DFT results

formula	system	theory	remark	formation energy [eV]
trigonal Se	neutral vacancy (v$_\text{Se}$), 27-atom supercell, referenced to the pure elements	PBE+D3(BJ)	doubtful: it relaxed to a cell whose proportions differ from the given one's by over 8%	1.4